We ran r2SCAN+D3(BJ)-ATM on rhombohedral InPd3Sr2 [R-3m, no. 166] and found that its average volume per atom is 21.6 Å^3/atom.
We ran DFT-r2SCAN on triclinic KHBrI [P1, no. 1] and found that its average volume per atom is 38.6 Å^3/atom.